MACE-MPA-0 (machine-learned potential) run on tantalum tungsten molybdenum carbide (TaW2Mo3C6) (P3m1) finished: shear modulus (Hill average) = 164.2 GPa, Young's modulus (Hill average) = 433.3 GPa, elastic constant C11 = 627.4 GPa, elastic constant C12 = 257.4 GPa, elastic constant C13 = 270.1 GPa, elastic constant C33 = 768.3 GPa
PBE+D3(BJ) run on orthorhombic dicalcium silicide, +5.4% [100]/[010] shear strain (remark: without LO-TO splitting) finished: highest zone-center phonon frequency = 272 cm-1